Simulation summary

Q: What does AM05 give for Al₂AsSb (space group P3m1)?
A: The formation energy from the elements is -0.20 eV per atom.

Task: estimate the rev-vdW-DF2 result for MoCuNi₂ (space group I4/mmm).
Answer: formation energy from the elements 0.07 eV per atom

Q: What does r2SCAN give for TiAl₂ (space group Cmmm) (+2.25% shear strain between [100] and [001]) (remark: without LO-TO splitting)?
A: The highest-frequency Γ mode without LO–TO splitting is 370 1/cm.

Task: estimate the PBEsol result for LaTaC₂ (space group R-3m).
Answer: bulk elastic modulus 193 GPa

Task: estimate the BLYP result for LaIrSb₂ (space group P4/nmm) (remark: doubtful: it relaxed to a cell whose proportions differ from the given one's by over 8%).
Answer: electronic density of states near the Fermi level (within about 0.2 eV) 0.806 states/eV per atom

Q: What does MS-PBEl give for PtPdAgGa (space group P4mm)?
A: The electronic density of states near the Fermi level (within about 0.2 eV) is 0.258 states/eV per atom and the mean Fermi velocity ⟨vF⟩ is 9.424 10⁵ m/s.

Q: What does PBEsol give for Pb₄SnS₄Se (space group R-3m) (-1% biaxial strain in the (0001) plane) (remark: without LO-TO splitting)?
A: The highest-frequency Γ mode without LO–TO splitting is 231 1/cm.

Task: estimate the r2SCAN result for SrRuP (space group P4/nmm) (-1.6% biaxial strain in the (001) plane).
Answer: lowest optical phonon frequency at Γ (imaginary shown as negative) 82.41 1/cm

Task: estimate the rev-vdW-DF2 result for Bi₂S₂Se (space group R-3m).
Answer: formation energy from the elements -0.43 eV per atom

In the lab, unstrained NaAlO2 (Pna21) shows a refractive index of 1.566 (at 589 nm).
Q: What does PBEsol give for NaAlO₂ (sodium aluminate) (space group I-42d) (on the lattice of NaGaO2)?
A: The lowest optical phonon frequency at Γ (imaginary shown as negative) is 106.2 1/cm, the one-third of the trace of the high-frequency dielectric tensor is 2.698, the polarization-averaged long-wavelength refractive index is 1.643 and the birefringence (ne − no) is 0.022.

Q: What does r2SCAN give for MgPb₃Sn₂Te₆ (space group C2/m) (remark: doubtful)?
A: The electron band mass is 0.21 m_0.

Q: What does DD-r2SCANH give for BeZnSeTe (space group Pmm2)?
A: The calculated VBM–CBM gap is 2.63 eV.

Q: What does r2SCAN give for Sc₄Au₃In (space group R-3m) (at 3 GPa)?
A: The cell length a is 4.797 Å, the lattice constant c is 23.53 Å, the calculated density is 9.409 g/cm^3, the average nearest-neighbor distance is 2.861 Å, the minimum first-shell distance around In is 2.987 Å and the largest In–ligand distance in the first coordination shell is 3.275 Å.

Task: estimate the HLE17 result for Cs₂GeP₂ (space group Ibam).
Answer: calculated minimum direct band gap 2.096 eV

Q: What does r2SCAN give for RhAgCu4 (space group P4/mmm)?
A: The calculated density is 10.01 g/cm^3, the average nearest-neighbor distance is 2.523 Å, the cell length a is 2.760 Å, the lattice constant c is 10.13 Å and the mean distance between the silver site and the 12 closest atoms is 2.728 Å.

In experiments on unstrained MgSe (zincblende, F-43m), the band gap is 4.0 eV.
Q: What does HSE12 give for NiAs-type MgSe (space group P63/mmc) (+0.75% biaxial strain in the (0001) plane)?
A: The calculated VBM–CBM gap is 3.70 eV.